DFT results

DFT-r2SCAN gives a Co_i center in m-HfO2 (ground-state configuration in each charge state) (remark: not checked against measurements) a transition level ε(+2/+1) measured from the VBM of 2.35 eV, a ∂(ε(+2/+1) − E_VBM)/∂P of 5 meV/GPa and a pressure coefficient of EC − ε(+2/+1) of 0 meV/GPa. G0W0@r2SCAN + r2SCAN relaxation energies predicts that a Cd_Si center in 3C-SiC (F-43m) (remark: not converged with the cell's size; not checked against measurements) has a transition level ε(-1/-2) measured from the VBM of 1.65 eV.